HSE06+D3(BJ) predicts that Ga2Te4S (space group C2/m) (remark: doubtful: it includes the strain energy of another functional's geometry) has an E_mix (ref. Ga2Te5 and Ga2S5, both C2/m) of 127.3 meV/atom.